Calculated properties

At the HSE06 with spin–orbit coupling level, GeAs4Se7 (P-3m1) shows a Seebeck coefficient Sa of the undoped material at 600 K of -289 μV/K and a Seebeck coefficient Sa of the undoped material at 900 K of -186 μV/K.